First-principles data

r²SCAN predicts that Cd1 Pb3 Se4 (C2/m, no. 12) (-1.5% (010) biaxial strain) has an atomic volume of 27.4 Å³ per atom.
HSE06 gives Ag3 Zr1 (P6_3/mmc, no. 194) an E_form of 0.09 eV per atom.
r²SCAN gives Cu3 O1 (P-31m, no. 162) (at 3 gigapascals) (remark: without LO-TO splitting) a highest optical phonon frequency at Γ of 452 cm⁻¹.
r²SCAN predicts that C2 Zr3 (C2/m, no. 12) has an atomic volume of 15.7 Å³ per atom.
PBEsol predicts that zinc silicate (Zn2SiO4) (I-42m, no. 121) has a bulk modulus B_0 of 108 GPa.
HSE06 gives La1 O6 Sr2 Ta1 (C2/m, no. 12) an atomic volume of 15.1 Å³ per atom.
SevenNet-0 (machine-learned potential) gives In1 O4 Zn3 (I-42m, no. 121) an atomic volume of 13.8 Å³ per atom.
r²SCAN predicts that BaAg2Al (R-3m) has an average DOS within approximately ±0.2 eV of the Fermi level of 0.521 states/eV per atom, an avg. Fermi velocity v_F of 6.015 10⁵ m/s, a direction-averaged Drude plasma frequency of 5.146 eV, an in-plane Drude plasma frequency of 6.139 eV, a Drude plasma frequency for light polarized along c of 2.018 eV and a directionally averaged resistivity–mean free path product of 15.63 10⁻¹⁶ Ω m².
HSE06 gives Pd1 Rh1 V1 W1 (Pmmm, no. 47) an average DOS within approximately ±0.2 eV of the Fermi level of 0.458 states/eV per atom, an avg. Fermi velocity v_F of 6.353 10⁵ m/s, a G_VRH of 142.4 GPa, a VRH Young's modulus of 364.8 GPa, a Poisson's ratio (Hill) of 0.281 and a longitudinal sound velocity v_l (polycrystalline) of 5.962 km s⁻¹.
r²SCAN predicts that Ir1 La4 Ru1 (Cmmm, no. 65) has a theoretical band gap of 0.00 eV.
MS-PBEl predicts that As1 Ga3 S2 (Immm, no. 71) has an average DOS within approximately ±0.2 eV of the Fermi level of 0.252 states/eV per atom.
PBEsol gives B4PAsSb2 (Amm2) a longitudinal sound velocity v_l (polycrystalline) of 7.034 km s⁻¹, a polycrystalline shear wave velocity of 4.445 km s⁻¹ and a Debye temperature from elastic wave velocities of 590.1 K.
r²SCAN gives Ca1 K1 O4 Rb1 Sn1 (P2/m, no. 10) (+3% (001) biaxial strain) a maximum first-shell Rb–neighbour separation r_max of 2.993 Å and a lattice strain Δd/d_0 of the (001) planes of -1.552 %.
LDA predicts that L12 Pt3Sn (Pm-3m, no. 221) has an average DOS within approximately ±0.2 eV of the Fermi level of 0.308 states/eV per atom and an avg. Fermi velocity v_F of 3.022 10⁵ m/s.
HISS predicts that CoMo3 (Immm) (+0.5% uniaxial strain along [001]) has an average DOS within approximately ±0.2 eV of the Fermi level of 0.480 states/eV per atom, a spin polarization near E_F of -0.21 % and a maximum site-projected spin moment of 2.092 μ_B.
PET-OMAD-S (machine-learned potential) gives silver aluminum telluride (AgAlTe2) (P-4m2, no. 115) an elastic constant C44 of 21.91 GPa, a Poisson's ratio (Hill) of 0.348, a longitudinal sound velocity v_l (polycrystalline) of 3.608 km s⁻¹, a polycrystalline shear wave velocity of 1.741 km s⁻¹ and a Debye temperature from elastic wave velocities of 187.4 K.
r²SCAN gives Al1 Ta2 W1 (P4/mmm, no. 123) an atomic volume of 16.8 Å³ per atom.
LDA (VWN) predicts that herzenbergite (tin monosulfide) ([010] axis strained uniaxially by -1.5%) has a theoretical band gap of 0.82 eV. Experimentally, unstrained SnS (orthorhombic, Pnma) has a band gap of 1.08 eV (single crystal, 300 K, indirect, optical absorption).
AK13 gives SrSn3O4 (P-62c) a conduction-band effective mass of 0.75 m₀.
r²SCAN predicts that Ta2Ir (I4/mmm) has an E_form of -0.36 eV per atom.
r²SCAN+SOC predicts that Ba1 Cd1 Sr2 (I4/mmm, no. 139) has an average DOS within approximately ±0.2 eV of the Fermi level of 0.975 states/eV per atom.
PBEsol predicts that K2HgSiS4 (I-42m) has a conduction-band effective mass of 0.26 m₀.
r²SCAN gives Au1 Cu2 Pd1 Pt1 (Cm, no. 8) (at 2.5 gigapascals) a wavenumber of the lowest-lying optical phonon at the Brillouin zone centre (negative if imaginary) of 97.29 cm⁻¹.
SevenNet-0 (machine-learned potential) predicts that Cs2 F6 Pb1 (P-3m1, no. 164) has an atomic volume of 21.6 Å³ per atom.